Computed values

formula & symmetry & case & functional & total (electronic + ionic) dielectric constant \\
\hline
MgGa$_{2}$HfO$_{6}$ & R3 & uniaxial strain ∥ [11$\bar{2}$0]: -1.2% & DFT (PBEsol) & 16 \\
CdSiS3 & R-3 & - & r2SCAN+D3(BJ)-ATM & 18 \\
CsKHfF6 & P312 & - & DFT (PBEsol) & 6 \\
BaPb2F6 & Immm & at 5 GPa & DFT (r2SCAN) & 17 \\
ordered Cs$_{0.2}$K$_{0.4}$Rb$_{0.4}$F & C2/m & - & DFT (r2SCAN) & 7 \\
K$_{3}$TaS$_{2}$Se$_{2}$ & Fmm2 & using the Rb$_{3}$TaS$_{2}$Se$_{2}$ cell parameters & DFT (r2SCAN) & 9 \\
Sr$_{2}$ZnO$_{2}$ClBr & I4mm & - & DFT (PBEsol) & 12 \\
Ba$_{2}$CdB$_{2}$O$_{6}$ & C2/m & - & DFT (r2SCAN) & 12 \\